{"compound": "TiSnSe4", "space_group": "P2/m", "system": "sheet, 1 layer", "method": "r²SCAN", "remark": "doubtful: it includes the strain energy of another functional's geometry", "formation energy [eV atom⁻¹]": -0.77}
{"compound": "orthorhombic NbRu3Ti2", "space_group": "#65", "method": "PET-OMAD-S (machine-learned potential)", "formation energy [eV atom⁻¹]": -0.56}
{"compound": "tetragonal AlO6Sr2Ta", "space_group": "#124", "method": "SevenNet-l3i5 (machine-learned potential)", "formation energy [eV atom⁻¹]": -3.03}
{"compound": "cubic BiRuY", "space_group": "#216", "method": "MACE-MPA-0 (machine-learned potential)", "formation energy [eV atom⁻¹]": -0.24}